{"compound": "Mg₇In₂Ga₂", "space_group": "No. 12", "method": "PET-OMat-S (machine-learned potential)", "remark": "without LO-TO splitting", "highest Γ-point phonon frequency [cm⁻¹]": 267}
{"compound": "Tl₂HgBr₄", "space_group": "No. 12", "method": "HSE", "computed direct gap E_g,dir [eV]": 2.917}
{"compound": "CdRhF₆", "space_group": "No. 148", "method": "Hartree-Fock", "largest local spin magnetic moment μ_spin [μ_B]": 0.983}
{"compound": "La₂CuSi", "space_group": "No. 160", "method": "HSE", "remark": "doubtful: it includes the strain energy of another functional's geometry", "formation energy per atom [eV/atom]": -0.40}
{"compound": "Nb₂CP", "space_group": "No. 194", "system": "As substituting for P (AsP), 25% As doping", "method": "PBEsol+SOC", "electronic DOS in a window of about ±0.4 eV centered on the Fermi energy [states/eV per atom]": 0.348}
{"compound": "Y₂ScTe₂", "space_group": "No. 127", "method": "r²SCAN", "computed bandgap [eV]": 0.00}
{"compound": "ordered Hf₀.₅Ti₀.₅Se₁.₅Te₀.₅", "space_group": "No. 156", "system": "Sb substituting for Te (SbTe), substitution level 1/4", "method": "rVV10", "electronic DOS in a window of about ±0.4 eV centered on the Fermi energy [states/eV per atom]": 0.459}
{"compound": "TaSe2", "space_group": "P-6m2", "system": "sheet, 1 layer", "method": "r2SCAN+D3(BJ)", "⟨d_NN⟩ [angstrom]": 2.595, "out-of-plane distance between the outermost atoms [angstrom]": 3.319, "a-axis length [angstrom]": 3.455}
{"compound": "HfSnTe2", "space_group": "P4mm", "method": "BEEF-vdW", "remark": "doubtful: the cell and its end members may not have kept one structure", "mixing enthalpy with respect to P4/nmm HfTe and P4/nmm SnTe [meV/atom]": 236.7}
{"compound": "Ta5Fe", "space_group": "C2/m", "method": "GGA-PBEsol", "net spin moment [Bohr magnetons per atom]": 0.02}
{"compound": "TaNb₂MoS₈", "space_group": "No. 187", "system": "neutral native Nb interstitial (Nbᵢ), 48-atom host supercell", "method": "r2SCAN+D3(BJ)", "remark": "doubtful", "electronic DOS in a window of about ±0.4 eV centered on the Fermi energy [states/eV per atom]": 0.264, "degree of spin polarisation around E_F [%]": -17.50, "net spin magnetization integrated over the cell [μ_B]": 3.397}
{"compound": "Hf3N2", "space_group": "R-3c", "system": "(10-11) surface, 4.6 Å film", "method": "r²SCAN", "surface energy per unit area [J m-2]": 2.34}